formula & symmetry & system & functional & remark & surface energy γ [J/m^2] \\
\hline
Ni₂CuSn(100) & Ama2 & d_slab = 6.4 Å & DFT (PBE) & doubtful: it includes the strain energy of another functional's geometry & 1.02 \\
ZnSnSb₂(110) & I4̄2d & d_slab = 6.6 Å & DFT (PBE) & doubtful: it includes the strain energy of another functional's geometry & 0.44 \\
tetragonal WSi2 & I4/mmm & (001) surface, 3.9 Å film & MACE-MPA-0 (machine-learned potential) & - & 2.22 \\
Cd2AsCl & P3m1 & (11-20) surface, 4.5 Å film & PET-MAD-S 1.6 (machine-learned potential) & - & 0.18 \\